Simulation summary

Q: What does transition-state theory on r2SCAN+rVV10 give for the reaction [C11H19O2]* + Ru(EtCp)2 → EtCp* + [C11H19O2]Ru(EtCp)* (Ru(EtCp)2 = bis(ethylcyclopentadienyl)ruthenium) at a full inhibitor layer of 2,2,6,6-tetramethyl-3,5-heptanedione (enol) (bound by Hthd → C11H19O2* + ½ H2; 1.7 per nm²), less one molecule per cell, on bare TiN(100) surface (1.78 nm² cell, gas at 10 Pa) (remark: not checked against measurements; from a constrained structure, not a true saddle; its electronic state is in doubt; with estimated vibrations)?
A: The log10 A (s⁻¹), reaction from the adsorbed state, 250 °C is 13.1 and the log10[k(250 °C)/s⁻¹] for the adsorbed precursor state reacting is -39.3.

Task: estimate the optB88-vdW//r2SCAN+rVV10 result for the reaction [C3H4F3S]* + HfCl4 → Cl* + [C3H4F3S]HfCl3 at a full inhibitor layer of CF3C2H4SH (bound by CF3C2H4SH → C3H4SF3* + ½ H2; 6.1 per nm²) on pristine W(110) (1.48 nm² cell) (remark: not checked against measurements; a structure isn't fully relaxed; from a constrained structure, not a true saddle).
Answer: ΔE‡ relative to the separated reactants 4.82 eV and activation barrier relative to the adsorbed state 5.26 eV

Task: estimate the r2SCAN+rVV10 result for the reaction imidazole → C3H3N2* + H* (by C-H scission) on pristine Ru(0001) (1.01 nm² cell) (remark: not checked against measurements).
Answer: ΔE_rxn (separated reactants → adsorbed products) -2.35 eV

Task: estimate the transition-state theory on r2SCAN+rVV10 result for the reaction O-H* + MoO2Cl2 → O-MoO2Cl* + HCl at a full inhibitor layer of (dimethylamino)trimethylsilane (bound by SiMe3(NMe2) + H* → SiC3H9* + C2H7N; 2.3 per nm²), less one molecule per cell, on hydroxylated rutile SnO2(110) carrying 4.7 terminal OH per nm² and 4.7 bridging OH per nm² (1.29 nm² cell, gas at 10 Pa) (remark: not checked against measurements; sensitive to the slab's thickness; with estimated vibrations).
Answer: log10 of the desorption rate constant of the gaseous product in s⁻¹ at 400 °C 13.0 and decadic logarithm of the reaction probability per incident molecule at 400 °C -2.0

Q: What does r2SCAN+rVV10 give for the reaction [C6H6N]* + ZrCl4 → Cl* + [C6H6N]ZrCl3 at a full inhibitor layer of aniline (bound by aniline + OH* → C6H6N* + H2O; 4.2 per nm²), less one molecule per cell, on a-HfO2 with an OH site density of 6.7 sites/nm² (1.19 nm² cell) (remark: not checked against measurements; from a constrained structure, not a true saddle; one patch of a glass that a learned potential made; the constraint may raise the top; the products lie above the transition state)?
A: The ΔE‡ relative to the separated reactants is -0.32 eV.

Q: What does rev-vdW-DF2//r2SCAN+rVV10 give for H2O adsorbed on a full inhibitor layer of acetic acid (bound by AcOH + OH* → C2H3O2* + H2O; 3.8 per nm²) on amorphous RuO2 film on Ru(0001) bearing 3.8 OH/nm² (model of the native oxide on Ru) (1.57 nm² cell) (remark: r2SCAN+rVV10 missed its lab check on layers' densities and losses; its electronic state is in doubt; one patch of a glass that a learned potential made)?
A: The E_ads of the molecule (negative = bound) is -1.12 eV.

Task: estimate the transition-state theory on r2SCAN+rVV10 result for the reaction O-H* + MoO2Cl2 → O-MoO2Cl* + HCl at a full inhibitor layer of butylphosphonic acid (bound by BuPO3H2 + OH* → PC4H10O3* + H2O; 1.4 per nm²), less one molecule per cell, on amorphous WO3 with 4.1 OH per nm² (a model of tungsten's native oxide) (1.46 nm² cell, gas at 10 Pa) (remark: not checked against measurements; a lower path may exist; from a constrained structure, not a true saddle; one patch of a glass that a learned potential made; the constraint may raise the top; with estimated vibrations).
Answer: log10 A (s⁻¹), reaction from the adsorbed state, 400 °C 13.2 and log10[k(400 °C)/s⁻¹] for the adsorbed precursor state reacting 6.9

Q: What does HSE06-D3(BJ)//r2SCAN+rVV10 give for the reaction Ru(PhEt)(Et-chd) → Ru(PhEt)* + Et-chd (Ru(PhEt)(Et-chd) = (1-ethyl-1,4-cyclohexadiene)(ethylbenzene)ruthenium) on amorphous Si3N4 surface with 4.3 F atoms and 4.3 NH groups per nm² (1.16 nm² cell) (remark: not checked against measurements; its edge-sharing tetrahedra may be unusually reactive; one patch of a glass that a learned potential made; the slab has a lower form)?
A: The ΔE_rxn (separated reactants → adsorbed products) is -0.35 eV, the reaction energy from the separated reactants to the separated products is 0.19 eV and the desorption energy of the gaseous by-product is 0.54 eV.

Q: What does transition-state theory on rev-vdW-DF2//r2SCAN+rVV10 give for the reaction C2H5S* → C2H5* + S* at a full inhibitor layer of diethyl disulfide (bound by Et2S2 → 2 C2H5S*; 2.6 per nm²) on pristine Mo(110) (1.54 nm² cell) (remark: r2SCAN+rVV10 missed its lab check on layers' densities and losses; the products may lie far above their lowest places; with estimated vibrations)?
A: The log10 kr (reverse reaction, kr in s⁻¹) at 250 °C is 2.7.

Q: What does transition-state theory on rev-vdW-DF2//r2SCAN+rVV10 give for the reaction [C4H9S]* + Si(NCO)4 → NCO* + [C4H9S]Si(NCO)3 at a full inhibitor layer of butanethiol (bound by BuSH → C4H9S* + ½ H2; 6.1 per nm²) on pristine Cu(111) (1.48 nm² cell, gas at 10 Pa) (remark: not checked against measurements; a surface atom is drawn up, over an unknown barrier; an inhibitor lifts off the surface, over an unknown barrier; from a constrained structure, not a true saddle; the final products' energy is unknown; with estimated vibrations)?
A: The log10(net TOF / s⁻¹) at 150 °C, without competing reactions is -48.7, the log10(net TOF / s⁻¹) at 250 °C, without competing reactions is -39.8 and the log10(net TOF / s⁻¹) at 350 °C, without competing reactions is -33.7.

Task: estimate the transition-state theory on r2SCAN+rVV10 result for the reaction O-H* + Ru(EtCp)2 → O-Ru(EtCp)* + EtCpH (Ru(EtCp)2 = bis(ethylcyclopentadienyl)ruthenium) at a full inhibitor layer of 1,3-diisopropylimidazol-2-ylidene (bound by IiPr + H* → C9H17N2*; 0.7 per nm²) on a-SiO2 with an OH site density of 4.1 sites/nm² (1.45 nm² cell, gas at 10 Pa) (remark: not checked against measurements; one patch of a glass that a learned potential made; the slab has a lower form; with estimated vibrations).
Answer: lg(A/s⁻¹), desorption of the gaseous product, T = 250 °C 18.2

Task: estimate the optB88-vdW//r2SCAN+rVV10 result for MoCl5 adsorbed on a full inhibitor layer of pyridine (bound by pyridine → C5H4N* + H*; 2.0 per nm²), less one molecule per cell, on Mo native oxide, modeled as a-MoO3 with 4.1 OH/nm² (1.46 nm² cell) (remark: not checked against measurements; its electronic state is in doubt; one patch of a glass that a learned potential made).
Answer: E_ads of the molecule (negative = bound) -1.96 eV

Q: What does ωB97M-V//r2SCAN+rVV10 give for diethylzinc adsorbed on a full inhibitor layer of aniline (bound by aniline + OH* → C6H6N* + H2O; 4.5 per nm²), less one molecule per cell, on a-Al2O3 with an OH site density of 7.2 sites/nm² (1.11 nm² cell) (remark: not checked against measurements; crowded by its periodic images; one patch of a glass that a learned potential made; the slab has a lower form)?
A: The E_ads of the molecule (negative = bound) is -0.67 eV.

Task: estimate the transition-state theory on ωB97M-V//r2SCAN+rVV10 result for (tert-butyl)phosphine adsorbed on dimerized (100) face of Si0.5Ge0.5 (2×1 reconstruction, every dimer atom singly H-terminated) (1.22 nm² cell, gas at 10 Pa) (remark: not checked against measurements; one random arrangement of the alloy).
Answer: base-10 logarithm of the equilibrium fractional coverage of the intact adsorbate at 250 °C, without reactions -8.4

Q: What does transition-state theory on r2SCAN+rVV10 give for dicarbonyl(cyclopentadienyl)(ethyl)ruthenium adsorbed on bare cubic TaN(100), distorted (1.54 nm² cell, gas at 10 Pa) (remark: not checked against measurements; a structure isn't fully relaxed; the ideal slab's distortion is peculiar to this cell)?
A: The base-10 logarithm of the equilibrium fractional coverage of the intact adsorbate at 250 °C, without reactions is 0.0.

Q: What does transition-state theory on optB88-vdW//r2SCAN+rVV10 give for the reaction [C4H9O3P]H* + MoO2Cl2 → [C4H9O3P]MoOCl2(OH)* at a full inhibitor layer of butylphosphonic acid (bound by BuPO3H2 → PC4H10O3* + ½ H2; 5.4 per nm²), less one molecule per cell, on pristine Co(0001) (1.47 nm² cell, gas at 10 Pa) (remark: not checked against measurements; from a constrained structure, not a true saddle; the product can fall back, so it assumes a further step that takes 1 s; the top may be a constrained point on the way into the layer; with estimated vibrations)?
A: The log10(net TOF / s⁻¹) at 250 °C, without competing reactions is -3.1, the log10(net TOF / s⁻¹) at 400 °C, without competing reactions is -5.4 and the log10(net TOF / s⁻¹) at 550 °C, without competing reactions is -6.8.

Task: estimate the ωB97M-V//r2SCAN+rVV10 result for H2 adsorbed on hydroxylated monoclinic ZrO2(-111), with 4.5 bridging OH per nm², carrying the product of Ru(chd)(CO)3 → Ru(chd)(CO)2* + CO (1.33 nm² cell) (remark: not checked against measurements).
Answer: E_ads of the molecule (negative = bound) -0.14 eV

Q: What does transition-state theory on r2SCAN+rVV10 give for the reaction O-[C3H9Si]* + Ru(EtCp)2 → O-Ru(EtCp)* + [C3H9Si]EtCp (Ru(EtCp)2 = bis(ethylcyclopentadienyl)ruthenium) at a full inhibitor layer of (dimethylamino)trimethylsilane (bound by SiMe3(NMe2) + H* → SiC3H9* + C2H7N; 2.8 per nm²) on wurtzite CoO(0001) with 5.7 bridging OH per nm² (a model of cobalt's native oxide) (1.40 nm² cell, gas at 10 Pa) (remark: not checked against measurements; from a constrained structure, not a true saddle; the final products' energy is unknown; with estimated vibrations)?
A: The log10(net TOF / s⁻¹) at 150 °C, without competing reactions is -69.0, the log10(net TOF / s⁻¹) at 250 °C, without competing reactions is -56.0 and the log10(net TOF / s⁻¹) at 350 °C, without competing reactions is -47.2.